Computed values

HSE06 run on N on O's site near the interface of amorphous SiO2 on amorphous InGaZnO4, 6.5 Å into the amorphous InGaZnO4 from interface 1, at a site bonded to 1 Ga + 1 In + 1 Zn (remark: one site in one model; a metastable level; the glass itself may hold the carrier; includes a wider rearrangement of the stack; its depth differs with its charge; this method missed its lab check; includes rebonding) finished: vertical charge transition level above the VBM of amorphous InGaZnO₄ (charge +1 → +2) = 0.02 eV, Franck-Condon relaxation energy in charge state +2 after the vertical transition from +1 = 2.44 eV, ΔQ (+2/+1) = 17.0 amu^½ Å